Computed values

Pt$_8$SbP$_2$ (C2/m); PET-OMat-S (machine-learned potential); minimum optical phonon frequency ω$_{min}$ at the Γ point (imaginary modes negative) -28.86 cm-1
Sc$_3$GaSe$_3$S$_3$ (R3); MACE-MPA-0 (machine-learned potential); minimum optical phonon frequency ω$_{min}$ at the Γ point (imaginary modes negative) 69.62 cm-1
Ag$_3$TlTiS$_4$ (P-43m); PET-OMAD-S (machine-learned potential); minimum optical phonon frequency ω$_{min}$ at the Γ point (imaginary modes negative) 39.75 cm-1
NbW$_4$Mo$_5$ (P4/mmm); PBEsol; minimum optical phonon frequency ω$_{min}$ at the Γ point (imaginary modes negative) 56.85 cm-1
B$_2$PAs (R3m), (10-10) plane strained biaxially by -1.2%; PBEsol; minimum optical phonon frequency ω$_{min}$ at the Γ point (imaginary modes negative) 174.1 cm-1; direction-averaged optical dielectric constant 9.591; long-wavelength refractive index n$_∞$ averaged over polarisation directions 3.097
CsRbNaYCl$_6$ (F-43m), (001) plane strained biaxially by -2.4%; PBEsol; minimum optical phonon frequency ω$_{min}$ at the Γ point (imaginary modes negative) -51.92 cm-1; direction-averaged optical dielectric constant 2.853; long-wavelength refractive index n$_∞$ averaged over polarisation directions 1.689; optical birefringence (extraordinary minus ordinary) -0.001
CsNa$_2$AsO$_4$ (I-42m); MACE-MPA-0+D3(BJ) (machine-learned potential); minimum optical phonon frequency ω$_{min}$ at the Γ point (imaginary modes negative) 82.65 cm-1
ZrNbAg$_{12}$Sb$_2$ (I4/mmm); PBEsol; minimum optical phonon frequency ω$_{min}$ at the Γ point (imaginary modes negative) 42.75 cm-1
YSc$_2$Sn$_4$ (Immm); PBEsol; minimum optical phonon frequency ω$_{min}$ at the Γ point (imaginary modes negative) 15.24 cm-1
CsNaMgCdBi$_2$ (Pmm2); MACE-MPA-0 (machine-learned potential); minimum optical phonon frequency ω$_{min}$ at the Γ point (imaginary modes negative) 37.44 cm-1
TiIrRhGa (I-4m2); PET-MAD-S 1.6 (machine-learned potential); minimum optical phonon frequency ω$_{min}$ at the Γ point (imaginary modes negative) 115.4 cm-1
BaPtCdGa$_2$ (I-4m2); PET-OMat-S (machine-learned potential); minimum optical phonon frequency ω$_{min}$ at the Γ point (imaginary modes negative) 22.66 cm-1
Na$_5$NpO$_6$ (C2/m), (100) plane strained biaxially by +1.5%; PBEsol; minimum optical phonon frequency ω$_{min}$ at the Γ point (imaginary modes negative) 49.56 cm-1; direction-averaged optical dielectric constant 3.380; long-wavelength refractive index n$_∞$ averaged over polarisation directions 1.839
K2Li2SrP2 (R-3m); MACE-MPA-0 (machine-learned potential); minimum optical phonon frequency ω$_{min}$ at the Γ point (imaginary modes negative) 65.87 cm-1
Pb$_4$H$_6$Cl$_{10}$Si$_4$ (P-1), at a pressure of 4.5 GPa; rVV10; minimum optical phonon frequency ω$_{min}$ at the Γ point (imaginary modes negative) 24.42 cm-1
CTe2 (Cmce), at 3 GPa; vdW-DF-C09; minimum optical phonon frequency ω$_{min}$ at the Γ point (imaginary modes negative) -52.80 cm-1
Cd$_3$Zn$_2$Te$_5$ (R3m); SevenNet-l3i5 (machine-learned potential); minimum optical phonon frequency ω$_{min}$ at the Γ point (imaginary modes negative) 22.07 cm-1
RuNiAl$_2$ (P4/mmm); SevenNet-0 (machine-learned potential); minimum optical phonon frequency ω$_{min}$ at the Γ point (imaginary modes negative) 117.1 cm-1
FeCoAl (I4mm); SevenNet-0 (machine-learned potential) (remark: doubtful: it relaxed to a cell whose proportions differ from the given one's by over 8%); minimum optical phonon frequency ω$_{min}$ at the Γ point (imaginary modes negative) 194.1 cm-1
HfPd$_2$In (P4/mmm), +0.75% [100] uniaxial strain; PBEsol; minimum optical phonon frequency ω$_{min}$ at the Γ point (imaginary modes negative) 87.27 cm-1
LaPtIn$_4$Ga$_2$ (P4/mmm); SevenNet-0 (machine-learned potential); minimum optical phonon frequency ω$_{min}$ at the Γ point (imaginary modes negative) 21.76 cm-1
Ti$_5$Fe$_4$Au (P4/mmm); SevenNet-0 (machine-learned potential); minimum optical phonon frequency ω$_{min}$ at the Γ point (imaginary modes negative) 33.96 cm-1
Mn2FeAl2B2 (Cmmm); SevenNet-0 (machine-learned potential) (remark: doubtful: it relaxed to a cell whose proportions differ from the given one's by over 8%); minimum optical phonon frequency ω$_{min}$ at the Γ point (imaginary modes negative) 127.7 cm-1
Cd$_3$SbI$_3$ (Pm); PET-OMat-S (machine-learned potential); minimum optical phonon frequency ω$_{min}$ at the Γ point (imaginary modes negative) 21.07 cm-1
Fe$_5$Ir$_4$ (I4/mmm); PET-OMat-S (machine-learned potential) (remark: not the ground state); minimum optical phonon frequency ω$_{min}$ at the Γ point (imaginary modes negative) 98.13 cm-1
LaGaAsBi (C222$_1$); PET-MAD-S 1.6 (machine-learned potential); minimum optical phonon frequency ω$_{min}$ at the Γ point (imaginary modes negative) 37.13 cm-1
Rh$_5$InAl$_4$ (P4/mmm); PBEsol; minimum optical phonon frequency ω$_{min}$ at the Γ point (imaginary modes negative) 67.82 cm-1
MnAu$_9$Ni$_2$ (P4/mmm); PET-OMat-S (machine-learned potential); minimum optical phonon frequency ω$_{min}$ at the Γ point (imaginary modes negative) 39.85 cm-1
SiO2 (P21/c), -2% biaxial strain in the (001) plane; PBEsol; minimum optical phonon frequency ω$_{min}$ at the Γ point (imaginary modes negative) 22.05 cm-1; direction-averaged optical dielectric constant 2.165; long-wavelength refractive index n$_∞$ averaged over polarisation directions 1.471; vs observed: unstrained SiO2 (amorphous): electronic permittivity 2.1, refractive index 1.458 (fibre core)
TaWV$_2$GeSi (Pm); PET-OMat-S (machine-learned potential); minimum optical phonon frequency ω$_{min}$ at the Γ point (imaginary modes negative) 76.74 cm-1
Ti$_4$PbSiN$_2$ (P2/m); PBEsol; minimum optical phonon frequency ω$_{min}$ at the Γ point (imaginary modes negative) 53.55 cm-1
Mn4FePtNi4 (P4mm); PBEsol; minimum optical phonon frequency ω$_{min}$ at the Γ point (imaginary modes negative) 74.07 cm-1